Formula & Space group & Theory & Static permittivity & experimental value \\
\hline
lakargiite (calcium zirconate) & - & r2SCAN meta-GGA & 37.6 & static permittivity = 28 (ceramic, 293 K, at 5 GHz) \\
YPtSb & F-43m & r2SCAN meta-GGA & 19.3 & - \\
B2 silver fluoride & - & PBE0 & 19.4 & AgF (NaCl type, Fm-3m): static permittivity = 10.6 (infrared reflectivity oscillator fit) \\
Cu$_{11}$O$_{26}$V$_6$ & P$\bar{1}$, triclinic & r2SCAN+U, with PBEsol+U's ε∞ & 13.2 & - \\